Sb2Te3, recoiling Te atom, tetradymite structure, bonded to 3 Sb, 140-atom cell at 0 K, at r2SCAN+rVV10's lattice, kicked along [-0.48 1 -0.52 -0.01], 46° from pointing at a bonded neighbour, on a line that passes 0.2 Å from the Te atom 4.3 Å ahead, one trajectory after a recoil of 14.3 eV
functional: r2SCAN molecular dynamics
PKA displacement magnitude Δr(t = 80.54 fs): 2.67 Å
PKA displacement magnitude Δr(t = 119.08 fs): 3.01 Å
PKA displacement magnitude Δr(t = 179.17 fs): 3.45 Å
PKA displacement magnitude Δr(t = 261.67 fs): 4.07 Å
PKA displacement magnitude Δr(t = 396.67 fs): 4.31 Å
PKA displacement magnitude Δr(t = 591.67 fs): 3.77 Å